When tetragonal Sr2PtZn (space group P4/mmm) is calculated with GGA-PBEsol, the lowest zone-center optical phonon frequency (negative if imaginary) is 59.76 cm-1, the ab-plane electron-phonon resistivity at 300 K is 21.76 micro-ohm cm, the phonon-limited resistivity along the c axis at 300 K is 19.02 micro-ohm cm, the electron-phonon coupling constant λ is 0.424 and the electronic mean free path at T = 300 K is 7.108 nm.

When L12 Ag3In (+1% uniaxial strain along [111], other dimensions held) is calculated with PET-OMAD-S (machine-learned potential), the strain energy is 0.720 meV atom⁻¹ and the uniaxial stress (tension positive) is 1.358 GPa.

When tetragonal CsKNa2Te2 (space group P4mm) (-1.2% biaxial strain in the (110) plane) is calculated with DFT-LDA, the calculated VBM–CBM gap is 1.7 eV.

We ran r2SCAN meta-GGA on BaNiRhGe2 (space group I-4m2) and found that its formation energy is -0.6 eV/atom.